Formula	Space group	Functional	Excess enthalpy over a mechanical mixture of P4̄m2 Mg₅ZnO₆ and P4̄m2 Cd₅ZnO₆ [meV per atom]
monoclinic Mg₂Cd₃ZnO₆	C2	mBEEF	8.233